Calculated properties

When the reaction Hf-O + HBr → Hf-Br + H-O of one molecule with one Hf-O bond in amorphous HfAl2O5 (at one 2.07 Å bond picked as typical, with the attacked Hf bonded to 7 O, and the leaving O to 1 Al and 2 Hf at angles of 109° and 114° to the bond, in the product) is calculated with r2SCAN+rVV10 (remark: a learned potential made the glass; other bonds change too; the molecule splits at another bond first; the attacked bond doesn't fully break), the interatomic distance from the attacked Hf center to the leaving-group O is 2.32 angstrom, the distance of the molecule's bromine atom from the attacked hafnium atom is 2.75 angstrom, the separation between the incoming molecule's Br and the transferred H is 2.24 angstrom and the distance between the leaving-group oxygen and the transferring hydrogen is 0.98 angstrom. When the reaction Hf-O + NH3 → Hf-NH2 + H-O of one molecule with one Hf-O bond in Hf2Si2O5N2 glass (reacting Hf–O bond of 2.24 Å, one selected for a low-lying TS, attacked Hf 6-fold coordinated by O, leaving O with 1 Si and 2 Hf neighbours at 98° and 142° to the bond, product state) is calculated with r2SCAN+rVV10 (remark: a learned potential made the glass; other bonds change too), the interatomic distance from the attacked Hf center to the leaving-group O is 3.13 angstrom, the distance of the molecule's nitrogen atom from the attacked hafnium atom is 2.39 angstrom, the separation between the incoming molecule's N and the transferred H is 2.32 angstrom and the distance between the leaving-group oxygen and the transferring hydrogen is 1.00 angstrom.